Simulation summary

orthorhombic Sc5Ge2 (scandium germanide) (space group Ibam)
functional: r2SCAN meta-GGA
ρ: 4.09 g/cm3
energy above the convex hull of competing phases: 52 meV/atom
E_coh: 4.63 eV atom⁻¹
density of states at the Fermi energy: 0.68 per eV per atom

TiGe2N4 (space group P-3m1)
functional: r2SCAN+rVV10
ρ: 5.28 g/cm3
energy above the convex hull of competing phases: 50 meV/atom
E_coh: 5.30 eV atom⁻¹

orthorhombic Cd6TeSe5 (space group Pmm2)
functional: r2SCAN+rVV10
ρ: 5.65 g/cm3
energy above the convex hull of competing phases: 6 meV/atom
E_coh: 2.68 eV atom⁻¹

monoclinic Y2W2O7 (yttrium tungsten oxide) (space group C2/m)
functional: r2SCAN+U
ρ: 7.98 g/cm3
energy above the convex hull of competing phases: 52 meV/atom

orthorhombic MgAl2SiO6 (space group Cmcm)
functional: r2SCAN meta-GGA
ρ: 3.56 g/cm3
E_coh: 6.20 eV atom⁻¹

cubic intermetallic Ca3Fe4Sn13 (space group Pm-3n)
functional: r2SCAN meta-GGA
ρ: 6.78 g/cm3
energy above the convex hull of competing phases: 157 meV/atom
E_coh: 3.45 eV atom⁻¹
density of states at the Fermi energy: 0.49 per eV per atom

orthorhombic KFeO2 (potassium iron oxide) (space group Pna2_1)
functional: r2SCAN+U
ρ: 3.20 g/cm3
energy above the convex hull of competing phases: 86 meV/atom

rhombohedral Be5CN2 (space group R-3m)
functional: r2SCAN meta-GGA
ρ: 2.35 g/cm3
energy above the convex hull of competing phases: 119 meV/atom
E_coh: 5.27 eV atom⁻¹

trigonal Ni9N (nickel nitride) (space group P312)
functional: r2SCAN meta-GGA
ρ: 8.83 g/cm3
energy above the convex hull of competing phases: 42 meV/atom
E_coh: 4.63 eV atom⁻¹
density of states at the Fermi energy: 0.98 per eV per atom

orthorhombic Fe3(BO3)2 (space group Pnnm)
functional: r2SCAN+U
ρ: 4.33 g/cm3
energy above the convex hull of competing phases: 5 meV/atom

Mn3Si6O16 (space group P1)
functional: r2SCAN+U+rVV10
ρ: 3.15 g/cm3
energy above the convex hull of competing phases: 36 meV/atom

PdHg4 (space group Im-3m)
functional: r2SCAN+rVV10
ρ: 12.49 g/cm3
E_coh: 1.60 eV atom⁻¹
density of states at the Fermi energy: 0.235 per eV per atom

Ge3N4 (space group Imma)
functional: r2SCAN meta-GGA
ρ: 6.52 g/cm3
energy above the convex hull of competing phases: 147 meV/atom
E_coh: 4.42 eV atom⁻¹
expt.: Ge3N4 (rhombohedral, R-3): density 5.29 g/cm³ (X-ray)

trigonal InTiO3 (indium titanium oxide) (space group P-31m)
functional: r2SCAN+U
ρ: 4.48 g/cm3

monoclinic TiSeF8 (space group P2_1/c)
functional: r2SCAN+rVV10
ρ: 3.20 g/cm3
energy above the convex hull of competing phases: 4 meV/atom
E_coh: 4.21 eV atom⁻¹

NaMoRe2O6 (space group P-1)
functional: r2SCAN meta-GGA
ρ: 8.45 g/cm3
energy above the convex hull of competing phases: 45 meV/atom
E_coh: 5.68 eV atom⁻¹

orthorhombic AgNbSiS4 (space group Amm2)
functional: r2SCAN+rVV10
ρ: 4.14 g/cm3
energy above the convex hull of competing phases: 46 meV/atom
E_coh: 4.69 eV atom⁻¹
density of states at the Fermi energy: 0.15 per eV per atom

cubic intermetallic Ti2Co3CuIn2 (space group Pn-3m)
functional: r2SCAN meta-GGA
ρ: 8.19 g/cm3
energy above the convex hull of competing phases: 42 meV/atom
E_coh: 4.25 eV atom⁻¹
density of states at the Fermi energy: 0.47 per eV per atom

triclinic Al2TaO5 (aluminum tantalum oxide) (space group P1)
functional: r2SCAN meta-GGA
ρ: 6.81 g/cm3
energy above the convex hull of competing phases: 67 meV/atom
E_coh: 6.77 eV atom⁻¹

monoclinic intermetallic RuIrSn6 (space group C2/m)
functional: r2SCAN meta-GGA
ρ: 9.52 g/cm3
energy above the convex hull of competing phases: 74 meV/atom
E_coh: 4.24 eV atom⁻¹
density of states at the Fermi energy: 0.39 per eV per atom

monoclinic Ba6Si (barium silicide) (space group P2_1/m)
functional: r2SCAN meta-GGA
ρ: 3.70 g/cm3
E_coh: 2.60 eV atom⁻¹
density of states at the Fermi energy: 0.61 per eV per atom

triclinic PdZrF8 (palladium zirconium fluoride) (space group P-1)
functional: r2SCAN+rVV10
ρ: 4.60 g/cm3
energy above the convex hull of competing phases: 23 meV/atom
E_coh: 4.47 eV atom⁻¹

CdAlSbSe (space group Pca21)
functional: r2SCAN+rVV10
ρ: 4.96 g/cm3
energy above the convex hull of competing phases: 12 meV/atom
E_coh: 3.14 eV atom⁻¹

CrB-type ScSi (space group Cmcm)
functional: r2SCAN meta-GGA
ρ: 3.36 g/cm3
energy above the convex hull of competing phases: -79 meV/atom
E_coh: 5.21 eV atom⁻¹
density of states at the Fermi energy: 0.49 per eV per atom
expt.: density 3.36 g/cm³ (CrB type)

LuYMgSnO6 (space group Pc)
functional: r2SCAN meta-GGA
ρ: 7.09 g/cm3
energy above the convex hull of competing phases: 41 meV/atom
E_coh: 6.13 eV atom⁻¹

triclinic B2TeS2 (space group P-1)
functional: r2SCAN+rVV10
ρ: 3.72 g/cm3
energy above the convex hull of competing phases: 23 meV/atom
E_coh: 4.62 eV atom⁻¹

triclinic Ag2HfTiO5 (silver hafnium titanium oxide) (space group P1)
functional: r2SCAN meta-GGA
ρ: 7.21 g/cm3
energy above the convex hull of competing phases: 40 meV/atom
E_coh: 5.83 eV atom⁻¹

monoclinic Co2InAlO6 (cobalt indium aluminum oxide) (space group C2/m)
functional: r2SCAN+U
ρ: 5.66 g/cm3
energy above the convex hull of competing phases: 64 meV/atom

ramsdellite MnO2 (space group Pnma)
functional: r2SCAN+U
ρ: 4.83 g/cm3
energy above the convex hull of competing phases: -67 meV/atom
expt.: density 4.83 g/cm³ (ramsdellite, measured specific gravity)

cubic MnN2 (manganese nitride) (space group Fd-3m)
functional: r2SCAN meta-GGA
ρ: 2.36 g/cm3
E_coh: 3.85 eV atom⁻¹
density of states at the Fermi energy: 0.407 per eV per atom

orthorhombic Zn3Fe14O24 (zinc iron oxide) (space group Imm2)
functional: r2SCAN+U
ρ: 5.02 g/cm3
energy above the convex hull of competing phases: 53 meV/atom

KLiO2 (space group Cmme)
functional: r2SCAN meta-GGA
ρ: 2.60 g/cm3
E_coh: 3.37 eV atom⁻¹